Computed values

formula & system & theory & remark & E_form at the electrode's E_F, chemical potentials from fcc Al and hcp Ti [eV] \\
\hline
aluminum on titanium's site in a stack of monoclinic HfO2(010) sandwiched between TiN(001) electrodes & in the interfacial atomic layer of the electrode at interface 1, 5 N and 1 O nearest neighbours, areal density 9.4×10¹³ cm⁻² & HSE & one site in one model; a hybrid's energy for a metal is a doubtful reference; not checked against measurements & 1.55 \\